Computed values

## rock-salt MgO supercell with 2 of its 16 Mg atoms replaced by Ba, one quasi-random cell, stress-free
HSE06 on r2SCAN+rVV10 geometries results
remark: not checked against measurements; the rock-salt cell is partly reconstructed
energy relative to 0.875 rock-salt MgO + 0.125 rock-salt BaO: 416.0 meV per formula unit